Calculated properties

According to HSE06, RbScO2 [No. 194] (ε = +2% along [1-100], all other strain components zero) (remark: without LO-TO splitting) has a top optical phonon of 599 cm-1.
At the r²SCAN level, Pb3InO [No. 221] shows a density of states within about 0.2 eV of the Fermi level of 0.325 states/eV per atom.
According to PBEsol, Ir3Si2 [No. 164] has a lowest optical phonon at the zone centre (negative if imaginary) of 139.9 cm⁻¹, a resistivity from phonons at 300 K (in the basal plane) of 3.570 μΩ cm, a resistivity from phonons at 300 K (along c) of 5.139 μΩ cm, an electron-phonon coupling constant λ of 0.165 and an electrons' mean free path at 300 K of 34.29 nm.
At the TM level, MgNi2Si2 [No. 139] shows a density of states within about 0.2 eV of the Fermi level of 0.508 states/eV per atom.